We ran r²SCAN on Br2 Cl2 Rb1 Y1 (R3m, no. 160) (remark: doubtful) and found that its conduction-band effective mass is 2.69 m0. We ran TM on MgCN2 (R-3m) (-1% uniaxial strain along [0001]) and found that its conduction-band effective mass is 0.96 m0. When Bi2 Li1 Nb1 O6 (R3, no. 146) is calculated with BEEF-vdW (remark: doubtful), the conduction-band effective mass is 1.23 m0. When La1 O1 S1 (Cmce, no. 64) (biaxially strained by -2.4% in the (010) plane) is calculated with PBEsol+D3(BJ), the conduction-band effective mass is 0.61 m0. We ran r²SCAN on InPS2Se2 (P1) and found that its conduction-band effective mass is 1.03 m0. When ordered Hf0.5Zr0.25Ti0.25O2 (Pm, no. 6) (under uniaxial strain of +2% in the [001] direction) is calculated with PBEsol, the conduction-band effective mass is 1.30 m0. When Ga1 O3 Sn1 (P-31m, no. 162) is calculated with PBEsol, the conduction-band effective mass is 0.22 m0. When Bi1 O8 Sb1 Sr1 Zr1 (Cm, no. 8) is calculated with WC, the conduction-band effective mass is 0.27 m0. When C3H9ClSi (P2_1/m, no. 11) is calculated with r²SCAN+D3(BJ), the conduction-band effective mass is 0.54 m0. When Fe1 Mg3 O4 (Cmmm, no. 65) is calculated with HSE06 (remark: not the ground state), the conduction-band effective mass is 0.35 m0. When CdI2-type HfS2 (under uniaxial strain of +2% in the [0001] direction) is calculated with TASK, the conduction-band effective mass is 0.63 m0. When Al3 B1 In1 N5 (Cm, no. 8) is calculated with SCAN, the conduction-band effective mass is 0.34 m0. We ran HSE06 on Al1 Ga1 O6 W1 (P-31c, no. 163) (remark: doubtful) and found that its conduction-band effective mass is 1.77 m0. We ran r²SCAN on Ca1 Cs2 S4 Zn2 (C2/m, no. 12) (+2% [010] uniaxial strain, lateral dimensions fixed) and found that its conduction-band effective mass is 0.32 m0. When Ca3 Ga3 O14 Sb1 Si2 (P321, no. 150) (biaxially strained by +1.5% in the (0001) plane) is calculated with r²SCAN, the conduction-band effective mass is 0.45 m0. We ran MS0 on In2 Mg1 N4 Si1 (I-42m, no. 121) and found that its conduction-band effective mass is 0.20 m0. When Rb2MgH4 (I4/mmm) is calculated with PBEsol, the conduction-band effective mass is 0.42 m0. When CO2-III (Cmce, no. 64) (P = 6 GPa) is calculated with rVV10, the conduction-band effective mass is 1.20 m0. When ordered Mg0.5Zn0.25Hg0.25S0.25Se0.75 (Pm, no. 6) (P = 2 GPa) is calculated with LMBJ, the conduction-band effective mass is 0.21 m0. When O3 S1 (P2_1/c, no. 14) (+2% [001] uniaxial strain, lateral dimensions fixed) is calculated with r²SCAN+D3(BJ), the conduction-band effective mass is 0.80 m0. We ran LDA on Na4SeO5 (I4) (on the lattice of Na4TeO5) and found that its conduction-band effective mass is 0.48 m0. When Br4 Sn1 (C2/c, no. 15) (P = 8 GPa) is calculated with HSE06+D3, the conduction-band effective mass is 0.42 m0. We ran PBEsol on Ag1 In2 Na1 Te4 (I-42m, no. 121) (remark: doubtful: the gap is so narrow that the bands may be inverted) and found that its conduction-band effective mass is 0.05 m0. We ran HSE06 on Cd3 Se5 Te1 Zn3 (P3m1, no. 156) (biaxially strained by +0.8% in the (0001) plane) and found that its conduction-band effective mass is 0.12 m0.